Q: What does HSE06 give for interstitial H (charge 0; as H on metal; nearest metals Zn at 1.7 Å, Zn at 1.8 Å, Ga at 2.9 Å, In at 3.0 Å and Zn at 3.1 Å) in amorphous InGaZnO_x (In/Ga/Zn molar ratio 5/1/6) (remark: not checked against measurements; a learned potential made the glass; the structure isn't a minimum in HSE06)?
A: The energy relative to the mean of the two neighbouring charge states, positive if this form is never stable, counting only the hydride at -1 is 2.73 eV.

Task: estimate the HSE06 result for interstitial H (charge 0; as H on metal; nearest metals Zn at 1.7 Å, Ga at 1.9 Å, Ga at 2.7 Å, Zn at 2.9 Å and Ga at 2.9 Å) in non-crystalline Ga-Zn oxide of metal composition Ga:Zn = 1:2 (remark: not checked against measurements; a learned potential made the glass; the structure isn't a minimum in HSE06).
Answer: energy relative to the mean of the two neighbouring charge states, positive if this form is never stable, counting only the hydride at -1 2.26 eV

Q: What does HSE06 give for interstitial H (charge 0; as H on metal; nearest metals Zn at 2.0 Å, Ga at 2.3 Å, Ga at 2.5 Å, Zn at 2.6 Å and Zn at 2.7 Å) in amorphous InGaZnO4 (remark: not checked against measurements; a learned potential made the glass; the structure isn't a minimum in HSE06)?
A: The energy relative to the mean of the two neighbouring charge states, positive if this form is never stable, counting only the hydride at -1 is 2.15 eV.